DFT results

Formula	Case	Method	Energy relative to the unstrained structure [meV atom⁻¹]	σ$_{uniaxial}$ (tensile > 0) [GPa]
lanthanum zirconate pyrochlore	uniaxially strained by -0.5% along [111]	PBEsol	0.302	-1.185